G0W0@ωB97X-D3(BJ)//ωB97X-D3(BJ) gives gaseous GaMe2F (name: fluorodimethylgallium) a binding energy of occupied level 1 (counted from the highest, with levels of like energy grouped) of 10.5 eV. G0W0@ωB97X-D3(BJ)//ωB97X-D3(BJ) predicts that gaseous AlMe2(NH3) (name: amminedimethylaluminium) (remark: not checked against measurements) has a binding energy of occupied level 1 (counted from the highest, with levels of like energy grouped) of 6.1 eV, a binding energy of occupied level 2 (counted from the highest, with levels of like energy grouped) of 9.2 eV, a binding energy of occupied level 3 (counted from the highest, with levels of like energy grouped) of 9.5 eV, a binding energy of occupied level 4 (counted from the highest, with levels of like energy grouped) of 10.8 eV, a binding energy of occupied level 5 (counted from the highest, with levels of like energy grouped) of 11.2 eV and a binding energy of occupied level 6 (counted from the highest, with levels of like energy grouped) of 13.0 eV. G0W0@ωB97X-D3(BJ)//ωB97X-D3(BJ) gives gaseous GeBr2I2 (name: dibromodiiodogermane) a binding energy of occupied level 1 (counted from the highest, with levels of like energy grouped) of 10.1 eV, a binding energy of occupied level 2 (counted from the highest, with levels of like energy grouped) of 10.3 eV, a binding energy of occupied level 3 (counted from the highest, with levels of like energy grouped) of 10.6 eV, a binding energy of occupied level 4 (counted from the highest, with levels of like energy grouped) of 10.9 eV, a binding energy of occupied level 5 (counted from the highest, with levels of like energy grouped) of 11.4 eV and a binding energy of occupied level 6 (counted from the highest, with levels of like energy grouped) of 13.0 eV. G0W0@ωB97X-D3(BJ)//ωB97X-D3(BJ) predicts that gaseous RuEt(CO)2 (name: dicarbonyl(ethyl)ruthenium) (remark: not checked against measurements) has a binding energy of occupied level 1 (counted from the highest, with levels of like energy grouped) of 8.4 eV, a binding energy of occupied level 2 (counted from the highest, with levels of like energy grouped) of 8.7 eV, a binding energy of occupied level 3 (counted from the highest, with levels of like energy grouped) of 8.8 eV, a binding energy of occupied level 4 (counted from the highest, with levels of like energy grouped) of 8.8 eV, a binding energy of occupied level 5 (counted from the highest, with levels of like energy grouped) of 9.1 eV and a binding energy of occupied level 6 (counted from the highest, with levels of like energy grouped) of 9.2 eV. G0W0@ωB97X-D3(BJ)//ωB97X-D3(BJ) gives gaseous CoCp(CO)(OH2) (name: aqua(carbonyl)(cyclopentadienyl)cobalt) (remark: not checked against measurements; a ground state's spin is unsure) a binding energy of occupied level 1 (counted from the highest, with levels of like energy grouped) of 6.8 eV, a binding energy of occupied level 2 (counted from the highest, with levels of like energy grouped) of 7.0 eV, a binding energy of occupied level 3 (counted from the highest, with levels of like energy grouped) of 7.2 eV, a binding energy of occupied level 4 (counted from the highest, with levels of like energy grouped) of 7.4 eV, a binding energy of occupied level 5 (counted from the highest, with levels of like energy grouped) of 7.9 eV and a binding energy of occupied level 6 (counted from the highest, with levels of like energy grouped) of 8.1 eV. G0W0@ωB97X-D3(BJ)//ωB97X-D3(BJ) gives gaseous SiF3(NH3) (name: amminetrifluorosilicon) (remark: not checked against measurements) a binding energy of occupied level 1 (counted from the highest, with levels of like energy grouped) of 8.4 eV, a binding energy of occupied level 2 (counted from the highest, with levels of like energy grouped) of 13.2 eV, a binding energy of occupied level 3 (counted from the highest, with levels of like energy grouped) of 13.8 eV, a binding energy of occupied level 4 (counted from the highest, with levels of like energy grouped) of 14.3 eV, a binding energy of occupied level 5 (counted from the highest, with levels of like energy grouped) of 14.7 eV and a binding energy of occupied level 6 (counted from the highest, with levels of like energy grouped) of 15.0 eV. G0W0@ωB97X-D3(BJ)//ωB97X-D3(BJ) gives gaseous BiBr2 (name: bismuth dibromide) (remark: not checked against measurements) a binding energy of occupied level 1 (counted from the highest, with levels of like energy grouped) of 8.2 eV, a binding energy of occupied level 2 (counted from the highest, with levels of like energy grouped) of 10.5 eV, a binding energy of occupied level 3 (counted from the highest, with levels of like energy grouped) of 10.8 eV, a binding energy of occupied level 4 (counted from the highest, with levels of like energy grouped) of 11.0 eV, a binding energy of occupied level 5 (counted from the highest, with levels of like energy grouped) of 11.6 eV and a binding energy of occupied level 6 (counted from the highest, with levels of like energy grouped) of 11.8 eV. G0W0@ωB97X-D3(BJ)//ωB97X-D3(BJ) predicts that gaseous SiH(NiPr2) (name: (diisopropylamido)hydridosilicon) has a binding energy of occupied level 1 (counted from the highest, with levels of like energy grouped) of 8.4 eV, a binding energy of occupied level 2 (counted from the highest, with levels of like energy grouped) of 9.2 eV, a binding energy of occupied level 3 (counted from the highest, with levels of like energy grouped) of 11.2 eV, a binding energy of occupied level 4 (counted from the highest, with levels of like energy grouped) of 12.0 eV, a binding energy of occupied level 5 (counted from the highest, with levels of like energy grouped) of 12.3 eV and a binding energy of occupied level 6 (counted from the highest, with levels of like energy grouped) of 12.9 eV. G0W0@ωB97X-D3(BJ)//ωB97X-D3(BJ) predicts that gaseous GaS (name: gallium monosulfide) (remark: not checked against measurements) has a binding energy of occupied level 1 (counted from the highest, with levels of like energy grouped) of 9.4 eV, a binding energy of occupied level 2 (counted from the highest, with levels of like energy grouped) of 9.6 eV, a binding energy of occupied level 3 (counted from the highest, with levels of like energy grouped) of 9.8 eV, a binding energy of occupied level 4 (counted from the highest, with levels of like energy grouped) of 12.4 eV, a binding energy of occupied level 5 (counted from the highest, with levels of like energy grouped) of 13.6 eV and a binding energy of occupied level 6 (counted from the highest, with levels of like energy grouped) of 20.1 eV. G0W0@ωB97X-D3(BJ)//ωB97X-D3(BJ) gives gaseous Si(iBu)F2 (name: difluoro(isobutyl)silicon) (remark: not checked against measurements) a binding energy of occupied level 1 (counted from the highest, with levels of like energy grouped) of 8.8 eV, a binding energy of occupied level 2 (counted from the highest, with levels of like energy grouped) of 11.7 eV, a binding energy of occupied level 3 (counted from the highest, with levels of like energy grouped) of 12.3 eV, a binding energy of occupied level 4 (counted from the highest, with levels of like energy grouped) of 13.2 eV, a binding energy of occupied level 5 (counted from the highest, with levels of like energy grouped) of 13.5 eV and a binding energy of occupied level 6 (counted from the highest, with levels of like energy grouped) of 13.6 eV. G0W0@ωB97X-D3(BJ)//ωB97X-D3(BJ) predicts that gaseous TiCl(NMe2)2 (name: chlorobis(dimethylamido)titanium) (remark: not checked against measurements) has a binding energy of occupied level 1 (counted from the highest, with levels of like energy grouped) of 7.1 eV, a binding energy of occupied level 2 (counted from the highest, with levels of like energy grouped) of 8.6 eV, a binding energy of occupied level 3 (counted from the highest, with levels of like energy grouped) of 8.9 eV, a binding energy of occupied level 4 (counted from the highest, with levels of like energy grouped) of 10.8 eV, a binding energy of occupied level 5 (counted from the highest, with levels of like energy grouped) of 11.1 eV and a binding energy of occupied level 6 (counted from the highest, with levels of like energy grouped) of 11.6 eV. G0W0@ωB97X-D3(BJ)//ωB97X-D3(BJ) gives gaseous Ir(MeCp)2 (name: bis(methylcyclopentadienyl)iridium) (remark: not checked against measurements) a binding energy of occupied level 1 (counted from the highest, with levels of like energy grouped) of 4.2 eV, a binding energy of occupied level 2 (counted from the highest, with levels of like energy grouped) of 7.4 eV, a binding energy of occupied level 3 (counted from the highest, with levels of like energy grouped) of 7.7 eV, a binding energy of occupied level 4 (counted from the highest, with levels of like energy grouped) of 7.7 eV, a binding energy of occupied level 5 (counted from the highest, with levels of like energy grouped) of 7.9 eV and a binding energy of occupied level 6 (counted from the highest, with levels of like energy grouped) of 8.0 eV. G0W0@ωB97X-D3(BJ)//ωB97X-D3(BJ) gives gaseous BCl2Br (name: bromodichloroborane) a binding energy of occupied level 1 (counted from the highest, with levels of like energy grouped) of 11.2 eV, a binding energy of occupied level 2 (counted from the highest, with levels of like energy grouped) of 11.6 eV, a binding energy of occupied level 3 (counted from the highest, with levels of like energy grouped) of 12.4 eV, a binding energy of occupied level 4 (counted from the highest, with levels of like energy grouped) of 14.1 eV, a binding energy of occupied level 5 (counted from the highest, with levels of like energy grouped) of 15.1 eV and a binding energy of occupied level 6 (counted from the highest, with levels of like energy grouped) of 15.5 eV. G0W0@ωB97X-D3(BJ)//ωB97X-D3(BJ) gives gaseous AlMe2Cl (name: chlorodimethylaluminium (DMAC)) a binding energy of occupied level 1 (counted from the highest, with levels of like energy grouped) of 10.5 eV. G0W0@ωB97X-D3(BJ)//ωB97X-D3(BJ) gives gaseous IrCp(C2Me2)(CO) (name: (2-butyne)(carbonyl)(cyclopentadienyl)iridium) (remark: not checked against measurements) a binding energy of occupied level 1 (counted from the highest, with levels of like energy grouped) of 7.4 eV, a binding energy of occupied level 2 (counted from the highest, with levels of like energy grouped) of 7.6 eV, a binding energy of occupied level 3 (counted from the highest, with levels of like energy grouped) of 8.1 eV, a binding energy of occupied level 4 (counted from the highest, with levels of like energy grouped) of 9.1 eV, a binding energy of occupied level 5 (counted from the highest, with levels of like energy grouped) of 9.4 eV and a binding energy of occupied level 6 (counted from the highest, with levels of like energy grouped) of 10.5 eV. G0W0@ωB97X-D3(BJ)//ωB97X-D3(BJ) predicts that gaseous SiI(OMe)2 (name: iododimethoxosilicon) (remark: not checked against measurements) has a binding energy of occupied level 1 (counted from the highest, with levels of like energy grouped) of 8.1 eV, a binding energy of occupied level 2 (counted from the highest, with levels of like energy grouped) of 9.9 eV, a binding energy of occupied level 3 (counted from the highest, with levels of like energy grouped) of 10.0 eV, a binding energy of occupied level 4 (counted from the highest, with levels of like energy grouped) of 11.2 eV, a binding energy of occupied level 5 (counted from the highest, with levels of like energy grouped) of 11.3 eV and a binding energy of occupied level 6 (counted from the highest, with levels of like energy grouped) of 11.6 eV.